Computed values

P vacancy near the interface between Al₂O₃ and In-terminated InP(001), 1.9 Å into the InP from interface 2, the lower cation-terminated (001) face of InP against Al2O3, at a site bonded to 4 In by HISS (remark: one site in one model; a metastable level in HSE06; the defect moves or rebonds away from this site; includes a wider rearrangement of the stack; the same calculation in HSE06 missed its lab check) -> transition level above valence band of InP (+3/+2) 1.31 eV, transition level above valence band of InP (+2/+1) 1.29 eV